PBEsol on r2SCAN+rVV10 geometries gives a Wulff-shaped particle of α-PbO2-type (Pbcn) GeO2 (with water at a chemical potential of -1.0 eV from a free molecule's energy at 0 K, from bulk and surface energies alone) (remark: the same calculation in r2SCAN+rVV10 missed its lab check; rough under about 2 nm) an equivalent sphere diameter below which it is more stable than the rutile (P42/mnm) phase (at that phase's density) of 1.9 nm.